Q: What does r²SCAN give for tetragonal WSe3 [No. 130]?
A: The lattice constant a is 6.193 Å, the lattice constant c is 12.54 Å, the density is 5.813 g/cm³, the mean distance to the nearest neighbour is 2.350 Å and the shortest distance from W to another atom is 2.240 Å.